tin ditelluride (SnTe2) in P4_2/nmc, #137 by vdW-DF3-opt2 (remark: doubtful: it relaxed to a cell whose proportions differ from the given one's by over 8%) -> volume 35.7 Å³/atom
Mg4LaGa3 in P4/mmm, #123, neutral gallium on the magnesium site, 32-atom cell by vdW-DF-C09 -> density of states within about 0.4 eV of the Fermi level 0.334 states/eV per atom
La5Ge2Te in Fmmm, #69, neutral germanium monovacancy, 32-atom cell, from the pure elements by DFT-PBEsol -> formation energy 2.57 eV
NbVGe2Sb2 in P4mm, #99 by DFT (r2SCAN) -> lattice constant a 3.682 Å, lattice constant c 8.056 Å, density 8.096 g/cm³, mean distance to the nearest neighbour 2.713 Å, mean distance from V to its 9 nearest neighbours 2.753 Å
Ta5Rh4Pt in P4/mmm, (110) surface, 6.0 Å film by PET-OMat-S (machine-learned potential) -> surface energy 2.47 J/m2
Rb2CuF5 in P4/mmm, neutral F vacancy (5-fold site), 32-atom cell by DFT (r2SCAN) -> mean outward shift of the defect site's first shell of neighbours 0.121 Å, largest shift of a host atom 0.264 Å
La2CoPtO6 in P2_1/c, #14, (010) facet, 11.6 Å film by DFT (r2SCAN) -> net magnetic moment 0.40 μB/atom
YSc4AlN6 in P3m1, #156, neutral yttrium on the aluminum site, 48-atom cell by hybrid DFT (HSE06) -> calculated widest gap near the Fermi level 0.927 eV, calculated gap between filled and empty levels 0.927 eV
Pt4Ag, slab model of the (101) surface, about 10 Å thick ({531} on the underlying cubic axes) by BEEF-vdW -> work function 5.37 eV
Ba2CoB2O6 in C2/m, #12, (100) facet, 12.5 Å film by DFT (r2SCAN) (remark: not the ground state) -> ionization energy 3.19 eV
Cu3AsS4 in I-42m, #121, germanium-on-arsenic substitution, 1 in 4 by DFT (LDA) -> density of states within about 0.4 eV of the Fermi level 0.311 states/eV per atom
HfTi5C3 in C2/m, Zr substituting for Hf, 1 in 4 by DFT-PBEsol -> substitution energy 0.16 eV